Computed values

Ga1 N1, (Fe_Ga–Zn_Ga) defect complex, charge 0, spin 2, about C1 symmetry, nucleus: Ga with 4 N at 1.94 to 1.96 Å, 3.2 Å from the atom with the most spin by HSE (remark: the isotropic part lacks core polarization) -> principal ⁶⁹Ga hyperfine value (smallest in size) 20.9 MHz, principal ⁶⁹Ga hyperfine value (middle in size) 21.6 MHz, principal ⁶⁹Ga hyperfine value (largest in size) 26.5 MHz
β-Ga₂O₃ [C2/m], (Fe_Ga–Hᵢ) defect complex, charge 0, spin 2, on the Ga site with 6 O at a mean 2.00 Å, about C1 symmetry, nucleus: Ga with 4 O at 1.81 to 1.86 Å, 3.38 Å from the atom with the most spin by HSE (remark: the isotropic part lacks core polarization) -> principal ⁶⁹Ga hyperfine value (smallest in size) 8.57 MHz, principal ⁶⁹Ga hyperfine value (middle in size) 9.10 MHz, principal ⁶⁹Ga hyperfine value (largest in size) 10.9 MHz